Q: What does r2SCAN with spin-orbit coupling give for VAgCl$_6$ (space group R-3, No. 148)?
A: The VB-edge spin splitting Δ$_v$ from r2SCAN is 0.000 meV, the r2SCAN Rashba coefficient α$_R$ at the valence band maximum is 0.00 eV Å, the CBM spin splitting (r2SCAN) is 0.000 meV, the Rashba parameter at the conduction band minimum (r2SCAN) is 0.00 eV Å and the valence-band-edge valley splitting calculated with r²SCAN is 0.000 meV.